First-principles data

Compound; Space group; Method; Result
C₂₆H₂₀N₆; P1̄, No. 2; r2SCAN+rVV10; "mean Bader basin volume (C) 10.1 Å³; mean Bader basin volume (H) 5.8 Å³; mean Bader basin volume (N) 18.0 Å³"
IrSiZr₄; P4/mcc, No. 124; r2SCAN; "nearest neighbours (Ir–Ir) 2.77 Å; nearest neighbours (Si–Si) 2.77 Å; nearest neighbours (Zr–Ir) 2.81 Å"
MgCoCl₄·8H₂O; P1̄, No. 2; r2SCAN+U+rVV10; "field gradient Vzz (Mg) -0.27 ×10²¹ V/m²; field gradient's asymmetry (Mg) 0.42; quadrupole coupling size (Mg) 1.32 MHz; highest NQR line (Mg) 0.382 MHz; field gradient Vzz (Co) 8.74 ×10²¹ V/m²; field gradient's asymmetry (Co) 0.83"
Cu₃S₈Ta₂Tl₃; C2, No. 5; r2SCAN+rVV10; "elastic constant (C44) 6.0 GPa; elastic constant (C55) 12.1 GPa; elastic constant (C66) 13.9 GPa; elastic constant (C15) -0.7 GPa; elastic constant (C25) -1.7 GPa; elastic constant (C35) 2.6 GPa"